Computed values

crystal; symmetry; system; theory; result
tetragonal ordered LiCl0.5Br0.5; P-4m2, #115; -; AFQMC; E_coh 3.448 eV/atom
trigonal AlGa2Pd2Y; P-3m1, #164; constrained to the YPd2ZnGa2 lattice; HSE; theoretical band gap Eg 0.00 eV